Calculated properties

[r2SCAN] Na2Cr2SnSe6 [C2/m], 119Sn Mössbauer spectrum: chemical isomer shift of tin relative to SnO2 or CaSnO3 = 1.50 mm/s, quadrupole splitting ΔEQ of Sn = 0.39 mm/s, Vzz at the Sn nucleus = -4.74 ×10²¹ V/m², Sn quadrupolar asymmetry parameter ηQ = 0.13
[r2SCAN] BaCa2Mg2 [No. 127]: formation enthalpy = -0.03 eV per atom
[r2SCAN] Nb3C2As [No. 194]: average Bader charge of Nb = 1.59 e, average Bader charge of C = -1.85 e, average Bader charge of As = -1.08 e
[r2SCAN+rVV10] Ag2CuGeTe4 [No. 82]: C16 = -0.2 GPa
[r2SCAN+rVV10] Cs3La2DyTe6 [No. 12]: formation enthalpy = -1.72 eV per atom
[r2SCAN+U] MnAmTeO6 [C2/c]: effective mass of holes at 11° to the a-axis = 8.7 m_e, mh* (∥ b) = 12 m_e, effective mass of holes at 11° to the ab-plane normal = 18 m_e
[r2SCAN] Gd3NbO7 [No. 7]: nearest-neighbour Nb–O distance = 1.89 angstrom, nearest-neighbour Gd–O distance = 2.17 angstrom
[r2SCAN] AcRhSiN [No. 129]: Im ε_inter at ħω = 3 eV = 8.1, Im ε_inter at ħω = 5 eV = 6.5
[r2SCAN+rVV10] P [No. 53]: number of 3p electrons per phosphorus atom in filled states = 3.3, barycentre of the filled part of the P 3p band referenced to the Fermi energy = -4.99 eV
[r2SCAN] CePtGa3 [I4mm]: absolute local spin moment on Ce including SOC = 0.92 μ_B
[r2SCAN+rVV10] NiGeTe4 [No. 10]: volume = 25.6 Å³ per atom
[HSE06] Sr2ZnTaO6 [No. 14]: theoretical bandgap Eg for a single spin orientation = 6.26 eV